| Formula | Symmetry | Method | Result |
|---|---|---|---|
| Lu₂Pd₂In | P4/mbm | DFT-r2SCAN | planar-surface α_s 37 %; plasmonic FOM (−Re ε/Im ε) at 633 nm 0.44; reflectivity at 633 nm 57 %; visible light transmittance of a film 10 nm thick 32 %; polarization contrast in reflectance at 633 nm 12 points; average interband ε_2 from 800 to 2500 nm 44.1 |
| LiTiNi₂ | Fm3̄m | DFT-r2SCAN | planar-surface α_s 40 %; plasmonic FOM (−Re ε/Im ε) at 350 nm 0.27; reflectivity at 350 nm 60 %; visible light transmittance of a film 10 nm thick 23 %; polarization contrast in reflectance at 350 nm 0 points; E_p,mid/E_p,max of the three principal plasma energies 1 |
| NbNi₆Te₂ | I4mm | DFT-r2SCAN | planar-surface α_s 41 %; plasmonic FOM (−Re ε/Im ε) at 350 nm 0.27; reflectivity at 350 nm 54 %; visible light transmittance of a film 10 nm thick 20 %; polarization contrast in reflectance at 350 nm 6 points; E_p,mid/E_p,max of the three principal plasma energies 1 |
| CsCl-type AuCd | - | DFT-r2SCAN | planar-surface α_s 16 %; plasmonic FOM (−Re ε/Im ε) at 633 nm 1.03; reflectivity at 633 nm 76 %; visible light transmittance of a film 10 nm thick 20 %; polarization contrast in reflectance at 633 nm 0 points; E_p,mid/E_p,max of the three principal plasma energies 1 |
| Lu₃MgPd₄ | Im3̄m | DFT-r2SCAN | planar-surface α_s 28 %; plasmonic FOM (−Re ε/Im ε) at 633 nm 2.14; reflectivity at 633 nm 78 %; visible light transmittance of a film 10 nm thick 59 %; polarization contrast in reflectance at 633 nm 0 points; average interband ε_2 from 800 to 2500 nm 29.2 |
| SrZnBi₂ | I4/mmm | DFT-r2SCAN | planar-surface α_s 48 %; plasmonic FOM (−Re ε/Im ε) at 555 nm 0.00; reflectivity at 555 nm 44 %; visible light transmittance of a film 10 nm thick 28 %; polarization contrast in reflectance at 555 nm 3 points; E_p,mid/E_p,max of the three principal plasma energies 1 |
| LiZrPd₂ | P4/mmm | DFT-r2SCAN | planar-surface α_s 44 %; plasmonic FOM (−Re ε/Im ε) at 350 nm 0.00; reflectivity at 350 nm 38 %; visible light transmittance of a film 10 nm thick 32 %; polarization contrast in reflectance at 350 nm 0 points; E_p,mid/E_p,max of the three principal plasma energies 1 |
| ThSbTe | P4/nmm | DFT-r2SCAN | planar-surface α_s 55 %; plasmonic FOM (−Re ε/Im ε) at 633 nm 0.00; reflectivity at 633 nm 31 % |
| YBiTe | P4/nmm | DFT-r2SCAN | planar-surface α_s 48 %; plasmonic FOM (−Re ε/Im ε) at 633 nm 0.00; reflectivity at 633 nm 33 %; visible light transmittance of a film 10 nm thick 49 % |
| Hf₂CN | R3̄m | DFT-r2SCAN | planar-surface α_s 37 %; plasmonic FOM (−Re ε/Im ε) at 800 nm 3.75; reflectivity at 800 nm 87 %; visible light transmittance of a film 10 nm thick 70 %; polarization contrast in reflectance at 800 nm 9 points; E_p,mid/E_p,max of the three principal plasma energies 1 |
| CaB₅As | P4mm | DFT-r2SCAN | planar-surface α_s 51 %; plasmonic FOM (−Re ε/Im ε) at 800 nm 2.17; reflectivity at 800 nm 41 %; visible light transmittance of a film 10 nm thick 69 %; polarization contrast in reflectance at 800 nm 78 points |
| Tl₃TaSe₂ | P6̄m2 | r2SCAN+rVV10 | planar-surface α_s 41 %; plasmonic FOM (−Re ε/Im ε) at 633 nm 0.11; reflectivity at 633 nm 56 % |